formula & symmetry & functional & formation energy per atom [eV/atom] \\
\hline
Ag2AlGaSSe3 & P1 & PET-MAD-S 1.6 (machine-learned potential) & -0.68 \\